Simulation summary

Task: estimate the optB88-vdW//r²SCAN+rVV10 result for the reaction O-H* + HfCl4 → O-HfCl3* + HCl at a full inhibitor layer of acetic acid (bound by AcOH + OH* → C2H3O2* + H2O; 3.8 per nm²), less one molecule per cell, on amorphous RuO₂ film on Ru(0001) bearing 3.8 OH/nm² (model of the native oxide on Ru) (A = 1.57 nm² per cell) (remark: not checked against measurements; its electronic state is in doubt; one patch of a glass that a learned potential made; other bonds change too; the reference layer relaxed to a lower form).
Answer: overall reaction energy, separated reactants to separated products -1.22 eV

Q: What does RPA on r²SCAN's orbitals give for amorphous Y₂Si₂O₇ with one added Na atom (charge state +1, averaged over cells) (remark: not checked against measurements; a learned potential made the glass; a lower path may be missing; from 1 of 2 cells)?
A: The correction to the r2SCAN barrier for migrating 10 Å from the lowest-energy site is 0.02 eV.

Q: What does HSE06 on r²SCAN geometries give for an In atom (bonded to 5 O; to 6 O without the defect; 2.56 Å from the defect) at an O vacancy holding two H (charge +2; as one H on metal and a hydroxyl; the missing O was bonded to 3 In and 1 Zn; nearest metals In at 2.0 Å, In at 2.5 Å, In at 2.6 Å, Zn at 2.6 Å and In at 3.6 Å) in amorphous In-Ga-Zn-O (In:Ga:Zn = 5:1:3) (remark: such values missed their lab check, which had only other elements; a learned potential made the glass)?
A: The quadrupole coupling constant C_Q of ¹¹⁵In is -102 MHz.

Q: What does r²SCAN + harmonic transition-state theory give for a Si dangling bond (backed by three Si, a centre of the Pb family) near the interface of SiO₂/Si(110) interface (0.9 Å into the Si from interface 1, total charge 0, reaction: Si• + NH3 → Si-NH2 + H) (remark: one path at one site in one model; the released atom ends up bonded, not free; an end point may not be fully relaxed; more than one step, with one saddle converged; only H's modes are counted; no tunnelling; not checked against measurements)?
A: The kH/kD for the reverse reaction at 125 °C is 2.7 and the kH/kD for the reverse reaction at 400 °C is 1.9.

Q: What does HSE06-D3//r²SCAN+rVV10 give for MeCHO adsorbed on α-cristobalite SiO2(101) with 4.9 single silanols per nm² (0.61 intact molecules per nm²) (remark: the same calculation in r2SCAN+rVV10 missed its lab check; at best metastable, as a reacted form is lower in r2SCAN+rVV10)?
A: The adsorption energy (negative if bound) is -0.74 eV.

Task: estimate the RPBE//rev-vdW-DF2 result for the reaction CO* → C* + O* on Si-terminated Mo5Si3(110) (remark: the surface itself rearranges; a much lower path may exist).
Answer: activation barrier relative to the adsorbed reactant 2.54 eV and ETS relative to the gas-phase reactant 1.31 eV

Q: What does B2GP-PLYP-D3(BJ)//ωB97X-D3(BJ) give for the gas-phase dissociation Mo(CO)4(PMe3) → Mo(CO)4 + PMe3 (remark: not checked against measurements)?
A: The BDE(0 K) is 2.11 eV.

Q: What does r²SCAN+rVV10//rev-vdW-DF2 give for the reaction H2* → 2 H* on Rh(211) (remark: not checked against measurements; the slab's lower magnetic state isn't used)?
A: The reaction energy E_rxn, non-interacting separate adsorbates is -0.60 eV.

Q: What does PBE0-D3(BJ)//ωB97X-D3(BJ) give for the gas-phase dipolar dissociation ZnCl(OAc) + e⁻ → ZnCl⁻ + OAc⁺ (rearranged) + e⁻ (remark: not checked against measurements)?
A: The thermodynamic energy threshold E_thr at 0 K is 9.95 eV.

Q: What does r²SCAN on r²SCAN+rVV10 geometries give for a C atom (in C11H13Hf; bonded to H, 2 C and Hf, and to Ru of the surface; one of 2 alike) of reacted HfCp2Me2 (split into C11H13Hf (on Ru) and CH3 (on Ru)) on bare Ru(0001) surface (at a coverage of 0.99/nm²) (remark: other products may be lower)?
A: The ground-state partial charge on C from Bader analysis is -0.29 e, the QTAIM charge of C in the presence of the core hole, including the hole's charge is -1.28 e, the number of electrons gained by the adsorbate on core-hole formation from Bader analysis, which overestimates the charge transfer is 0.78 and the range (max − min) of C 1s shifts over like atoms in the initial-state approximation is 0.06 eV.

Q: What does PBEsol on r²SCAN geometries give for the intrinsic stacking fault (ISF) on (111) in GaP (#216) (short repeat cell) (remark: the same calculation in r2SCAN missed its lab check on alloys)?
A: The planar fault energy is 38.6 mJ/m².

Task: estimate the RPBE + transition-state theory with a kT/h prefactor result for a regular Ga-O bond near the interface of amorphous HfO2 on amorphous InGa3Zn2O8 (1.6 Å into the amorphous InGa3Zn2O8 from interface 2, total charge 0, reaction: among the atoms of Ga-O + H2, a step that breaks Ga-O, In-O, In-O, Hf-O, Hf-H and H-H and forms In-H, O-Hf and O-H) (remark: one path at one site in one model; a more direct path may be much lower; the reactants have a lower arrangement; not checked against measurements).
Answer: log10(kf/s⁻¹) with zero-point energy correction at 125 °C -2.9 and log10(kf/s⁻¹) with zero-point energy correction at 400 °C 3.8

Task: estimate the DFT (r2SCAN) result for an O atom (bonded to 1 In and 3 Zn; 3.41 Å from the defect) at interstitial H (charge +1; as a hydroxyl; nearest metals Zn at 2.3 Å, In at 2.6 Å, In at 2.8 Å, In at 2.9 Å and Zn at 3.2 Å) in a-InZnO (In:Zn = 1:2) (remark: such values missed their lab check; a learned potential made the glass).
Answer: ¹⁷O NMR quadrupolar coupling parameter C_Q -4.35 MHz and electric-field-gradient (EFG) asymmetry η 0.63

Q: What does r²SCAN+rVV10 give for the reaction MoCl5 → MoCl4* + Cl* at a full inhibitor layer of butanethiol (bound by BuSH → C4H9S* + ½ H2; 5.6 per nm²) on clean TiN(100) (A = 1.78 nm² per cell) (remark: not checked against measurements; other bonds change too; the inhibitors move aside, over an unknown barrier; the reference layer relaxed to a lower form; the top may be a constrained point on the way into the layer)?
A: The transition-state level, with the zero of energy at the separated reactants is 1.54 eV and the inhibitor-induced shift in transition-state energy (inhibited minus uninhibited surface, each at its best site) is 7.17 eV.

Task: estimate the RPBE//rev-vdW-DF2 result for the reaction HCOOH* → COOH* + H* on Cu(111).
Answer: ETS relative to the gas-phase reactant 1.47 eV

Task: estimate the PBE0-D3(BJ) on r²SCAN+rVV10 geometries result for the reaction Si-O + HF → Si-F + H-O of one molecule with one Si-O bond in Si₂N₂O with an amorphous structure (a single 1.62 Å bond, picked for its low TS energy, between the attacked Si (bound to 2 O, 2 N) and the leaving O (bound to 2 Si, bond angle 94°)) (remark: the same calculation in r2SCAN+rVV10 missed its lab check on reaction energies; a learned potential made the glass; other bonds change too; the molecule splits at another bond first; the attacked bond doesn't fully break).
Answer: reaction energy ΔE referenced to the isolated molecule and the bare glass, negative if favorable -0.81 eV

Task: estimate the LAK + Landauer transport result for Ag occupying Ru sites at a symmetric tilt boundary in CsCl-type RuAl (Σ = 5, boundary plane (310), tilt axis [001]) (areal solute density 1.18 atoms/nm²) (remark: the same calculation in r2SCAN missed its lab check on pure metals' clean boundaries; the solute hardly binds there; the solute's site lies off the boundary plane; may not be converged).
Answer: ΔRA relative to the clean boundary -0.27 fΩ m², area-normalized resistance 2.30 fΩ m², R̄ 74.9 % and area-normalised Landauer conductance, G/A 0.3262 ×10¹⁵ S/m²

Q: What does r²SCAN-D4//ωB97X-D3(BJ) give for gaseous AsS⁻ (triplet, anion of: arsenic monosulfide) (remark: the singlet is spin-contaminated, so the true gap is probably about twice this)?
A: The singlet energy relative to the triplet (without ZPE) is 0.22 eV.

Q: What does ωB97M-V//ωB97X-D3(BJ) give for gaseous Se(NHMe)2 (name: bis(methylamido)selenium)?
A: The Se 4p character of the vertically ionized orbital is 74 %, the N 2p character of the vertically ionized orbital is 17 %, the H 1s character of the vertically ionized orbital is 6 % and the r_rms of the orbital vacated on vertical ionisation is 1.7 Å.

Q: What does hybrid DFT (HSE06) give for a regular Si-O bond near the interface of Al2O3 on Si(001) (0.0 Å into the Si from interface 1, the upper (001) face of Si against Al2O3, total charge 0, reaction: Si-O + H2O → Si-OH + H-O) (remark: one path at one site in one model; the bonds that change differ from those named; not checked against measurements)?
A: The barrier for the forward reaction is 2.15 eV, the activation energy for the reverse reaction, Ea,r is 0.94 eV and the energy difference between final and initial states, E_f − Ei is 1.21 eV.

Q: What does DFT (r2SCAN) give for interstitial cobalt diffusion in anatase TiO₂ (#141) (path: the lowest for long-range travel, charge +3) (remark: a rival form or path lies close; the supercell may bias an open shell's anisotropy; not checked against measurements)?
A: The migration energy Em at ΔV/V0 = -1.5% (hydrostatic) is 0.923 eV, the migration energy Em at ΔV/V0 = +1.5% (hydrostatic) is 0.873 eV, the migration energy at -2% biaxial strain in the (001) plane is 0.921 eV, the migration energy at +2% biaxial strain in the (001) plane is 0.889 eV, the activation energy for migration in the most favorable orientation, uniaxially stressed along [100] to -1% strain is 0.868 eV and the activation energy for migration in the most favorable orientation, uniaxially stressed along [100] to +1% strain is 0.856 eV.

Task: estimate the HSE06 on r²SCAN+rVV10 geometries result for layered hexagonal (held flat) Al0.75Sc0.25N with Hf on 6.25% of the cation sites and compensating vacancies on 2.08% of the cation sites (stress-free, one quasi-random Al32Sc12Hf3N48 cell) (remark: not checked against measurements).
Answer: E_VBM − E_VBM(wurtzite), aligned at the anions 0.56 eV and CBM offset from the wurtzite phase with alignment at the anions -0.21 eV

Task: estimate the HSE06 ΔSCF on r²SCAN geometries result for a metal with a share of the trapped electrons at an O vacancy (charge 0) in a-InZnO (In:Zn = 1:3) (remark: not checked against measurements; a learned potential made the glass; most sites may ionize in a larger cell; some sites include a lasting rearrangement of the glass).
Answer: avg. ΔBE(In 3d) (14 In sites, vs. mean In BE of the defect-free film) -0.41 eV, minimum In 3d core-level binding-energy shift over 14 In sites (relative to the In mean in the defect-free film) -0.70 eV, Eb(In 3d, highest of 14 In sites) − Eb(In 3d, defect-free film mean) 0.10 eV, intersite spread in the chemical shift of the In 3d photoelectron binding energy (1σ, restricted to the 14 sites where that atom is In) 0.25 eV, average In 3d chemical shift for indium bonded to 4 O (10 sites, relative to the mean indium binding energy in the defect-free film) -0.35 eV and average In 3d chemical shift for indium bonded to 5 O (3 sites, relative to the mean indium binding energy in the defect-free film) -0.60 eV

Q: What does RPBE//r²SCAN+rVV10 give for the reaction O-HfBr3* + H2O → O-HfBr2(OH)* + HBr (co-reactant's ligand exchange; following O-H* + HfBr4 → O-HfBr3* + HBr; the grafted Hf is bonded to two O and one OH of the surface) on monoclinic HfO₂(-111) with hydroxyl coverages of 2.3 OH/nm² (terminal) and 2.3 OH/nm² (bridging) (A = 1.31 nm² per surface cell) (remark: r2SCAN+rVV10 missed its lab check on barriers; a higher saddle may lie on the way; a lower path may exist; other bonds change too; the barrier may be largely the molecule's release from another site)?
A: The energy barrier measured from the adsorbed state is 1.58 eV, the ΔE‡ measured from the infinitely separated reactants is 0.60 eV, the reverse reaction barrier measured from an intermediate is 0.81 eV and the Ea,overall incl. desorption (largest energy increase from any state to a later one) is 1.58 eV.